RbCu4S3 in P4/mmm by PBE+D3 -> density of states within about 0.2 eV of the Fermi level 0.471 states/eV per atom
AgNi2Sn in Pmm2 by MACE-MPA-0 (machine-learned potential) -> shear modulus (Hill average) 32.72 GPa, Young's modulus (Hill average) 89.87 GPa
ordered In0.5Ga0.5Te in I222 by PET-MAD-S 1.6 (machine-learned potential) (remark: without LO-TO splitting) -> highest zone-center phonon 209 cm⁻¹
SnFe4Ti2C in P4/mmm, -2.4% isotropic strain within the (100) plane by PBE (remark: doubtful: it includes the strain energy of another functional's geometry) -> energy relative to the unstrained cell 45.30 meV/atom
SnHf3O8 in P-43m by PBE -> density 9.645 g/cm³, mean distance to the nearest neighbour 2.073 Å, lattice constant a 5.126 Å, mean distance from the Sn site to its 4 nearest neighbours 1.994 Å
InTlAsBr in Fmmm, -1.5% isotropic strain within the (001) plane by PBE -> lattice constant a 7.144 Å, lattice constant b 11.06 Å, lattice constant c 12.46 Å, density 6.395 g/cm³, mean distance to the nearest neighbour 2.893 Å, shortest distance from In to its first shell of neighbours 2.672 Å
InAuTeSe in R3m by PBEsol -> density of states within about 0.2 eV of the Fermi level 0.540 states/eV per atom, mean Fermi velocity 7.102 10⁵ m/s
AlB2N3 in R32 by rVV10 -> lattice constant a 4.717 Å, lattice constant c 19.56 Å, density 2.396 g/cm³, mean distance to the nearest neighbour 1.536 Å, shortest distance from N to its first shell of neighbours 1.395 Å, longest distance from N to its first shell of neighbours 1.573 Å
WNb in Cmmm by WC -> bulk modulus 256 GPa
Ir6TiBaSi4 in P6/mmm by PET-OMAD-S (machine-learned potential) -> volume 16.1 Å³ per atom
ordered Hf0.5Zr0.5O2 in Pc, external pressure of 16 GPa by GW (G0W0@PBE) -> calculated smallest direct gap 5.958 eV
Cd6AgAu in R-3m by PBE -> density of states within about 0.2 eV of the Fermi level 0.286 states/eV per atom
H3AlO3 in P212121, +2% biaxial strain in the (001) plane by PBE0@PBE -> calculated smallest direct gap 8.092 eV
RuIr3O8 in Cmmm by PBE -> volume 10.9 Å³ per atom
Ir3Mn3La2Ge4 in P2/m, +1.5% biaxial strain in (001), no Poisson relaxation by PBEsol -> magnetic moment 0.58 μB per atom
Ru3LaSiSb in P-6m2, under uniaxial strain of +1.6% in the [1-100] direction, other dimensions fixed by PBEsol -> density of states within about 0.2 eV of the Fermi level 0.821 states/eV per atom, energy relative to the unstrained cell 3.124 meV/atom, uniaxial stress, positive in tension 3.544 GPa
layered LiCoO2 in R-3m by PBE+U -> lowest optical phonon at the zone centre (negative if imaginary) 244.8 cm⁻¹
InGaN2 in P3m1 by PET-OMAD-S (machine-learned potential) -> bulk modulus 150 GPa
AlN (aluminium nitride) in Fm-3m by LDA -> energy relative to the wurtzite structure 97.13 meV/atom
Sn2AuAg5 in Pm by PET-OMat-S (machine-learned potential) -> lowest optical phonon at the zone centre (negative if imaginary) 44.87 cm⁻¹
NbScSr2O6 in Amm2 by PBE (remark: doubtful) -> hole mass (harmonic mean over directions) 1.492 m_e
ordered AlTe0.5Se0.5 in R3m by PBE+D3 -> calculated smallest direct gap 1.364 eV
ZnBeO2 in Pmn21, -1% isotropic strain within the (001) plane by PBE -> energy relative to the unstrained cell 2.069 meV/atom, mean in-plane stress, positive in tension -3.350 GPa
CrWP2I2 in P-6m2 by PBE -> density of states within about 0.2 eV of the Fermi level 0.667 states/eV per atom